Computed values

crystal; symmetry; method; remark; Pugh's ratio B/G; longitudinal sound velocity vL [km/s]; transverse speed of sound [km/s]; mean sound velocity vm [km/s]; ΘD [K]; minimum lattice contribution to the thermal conductivity [W/(m·K)]
Ag5 Pd2; C2/m; DFT (r2SCAN); metallic, and in good metals electrons carry most of the heat; 3.25; 4.02; 1.88; 2.12; 247; 0.67
Mg3NiRh2In3; P-62m; DFT (r2SCAN); metallic, and in good metals electrons carry most of the heat; 2.58; 4.55; 2.30; 2.58; 296; 0.76
As1 B1 Ba2 Pd6; R-3m; DFT (r2SCAN); metallic, and in good metals electrons carry most of the heat; 3.77; 3.91; 1.73; 1.95; 216; 0.56
YMgPt2Ga4; Amm2; DFT (r2SCAN); metallic, and in good metals electrons carry most of the heat; 2.35; 4.33; 2.26; 2.53; 288; 0.72
Al5 Ba1 Pt3; Cmcm; DFT (r2SCAN); metallic, and in good metals electrons carry most of the heat; 2.32; 4.57; 2.39; 2.68; 297; 0.72
Ti1 Zn5 Zr4; P4/mmm; DFT (r2SCAN); metallic, and in good metals electrons carry most of the heat; 2.15; 5.16; 2.77; 3.09; 353; 0.88
Ag2 Ba1 Y1; P4/mmm; DFT (r2SCAN); metallic, and in good metals electrons carry most of the heat; 2.44; 3.15; 1.62; 1.82; 178; 0.38
Lu2 O4 Sr1; Fd-3m; DFT (r2SCAN); -; 2.98; 4.91; 2.36; 2.66; 315; 0.85
Ir1 Mg1 Si1; Pnma; DFT (r2SCAN); metallic, and in good metals electrons carry most of the heat; 2.31; 5.35; 2.80; 3.14; 376; 0.99
Ca2NbWO6; P21/c; r2SCAN+U; -; 2.12; 6.83; 3.67; 4.10; 529; 1.5
P1 Sc1 Se4; C2/m; r2SCAN+rVV10; -; 1.99; 3.11; 1.71; 1.90; 192; 0.42
As1 Rh1 Sr1; P2_13; DFT (r2SCAN); metallic, and in good metals electrons carry most of the heat; 4.13; 4.16; 1.78; 2.01; 210; 0.53
Ag3 Cu1 F7; Cm; DFT (r2SCAN); -; 3.98; 3.83; 1.66; 1.88; 235; 0.70
Ba2 Ce1 O6 Pt1; Fm-3m; DFT (r2SCAN); -; 2.28; 5.58; 2.94; 3.28; 396; 1.0
Cu1 F6 Si1; P-1; DFT (r2SCAN); -; 1.33; 4.63; 2.84; 3.13; 420; 1.2
Bi1 Rh4 Sn3; Pm; DFT (r2SCAN); metallic, and in good metals electrons carry most of the heat; 2.65; 4.25; 2.13; 2.39; 266; 0.66
Mg1 Pd1 Sn2 Sr1; P4/nmm; DFT (r2SCAN); metallic, and in good metals electrons carry most of the heat; 2.13; 4.00; 2.15; 2.40; 243; 0.54
Co1 In1 Mg2; Cmcm; DFT (r2SCAN); metallic, and in good metals electrons carry most of the heat; 1.68; 4.56; 2.63; 2.92; 325; 0.76
C11H8O4; P-1; r2SCAN+rVV10; -; 2.04; 3.74; 2.04; 2.27; 320; 0.97
Cu1 Ga1 Hg2 Se4; I-42m; r2SCAN+rVV10; -; 3.24; 3.49; 1.63; 1.83; 187; 0.44
O4 Se1 Sr1; Cmce; DFT (r2SCAN); -; 2.73; 4.64; 2.30; 2.58; 307; 0.82
Mg1 S8 Y6; Fm-3m; DFT (r2SCAN); metallic, and in good metals electrons carry most of the heat; 1.64; 6.22; 3.61; 4.01; 425; 0.95
Co1 Fe1 Ir1 Rh1; Pmmm; DFT (r2SCAN); metallic, and in good metals electrons carry most of the heat; 2.34; 5.29; 2.76; 3.09; 391; 1.1
Tm4(Te4O10)(SO4)4; P-1; DFT (r2SCAN); -; 1.09; 3.51; 2.26; 2.48; 301; 0.75
Na2 Nb4 O11; Cc; DFT (r2SCAN); -; 2.43; 6.54; 3.37; 3.78; 489; 1.4
Cu1 Fe1 Si2 Y1; I-4m2; DFT (r2SCAN); metallic, and in good metals electrons carry most of the heat; 1.53; 6.38; 3.77; 4.18; 498; 1.2
Ca2 P2 Pd1 Rh1; Pmc2_1; DFT (r2SCAN); metallic, and in good metals electrons carry most of the heat; 2.05; 5.52; 3.00; 3.35; 370; 0.88
Ba1 Fe2 O1 S2; Pmmn; DFT (r2SCAN); -; 1.90; 4.56; 2.53; 2.82; 308; 0.72
La2 Mg1 Sb4; P-4m2; r2SCAN+rVV10; metallic, and in good metals electrons carry most of the heat; 1.84; 3.95; 2.22; 2.47; 235; 0.48
MgMoO4·H2O; P-1; DFT (r2SCAN); -; 1.70; 5.50; 3.16; 3.51; 459; 1.3
Pt6 Sn1 Y1; P4/mmm; DFT (r2SCAN); metallic, and in good metals electrons carry most of the heat; 3.03; 4.13; 1.98; 2.22; 259; 0.69
B1 Ge2 Zr6; P-62m; DFT (r2SCAN); metallic, and in good metals electrons carry most of the heat; 1.58; 5.95; 3.49; 3.87; 431; 1.0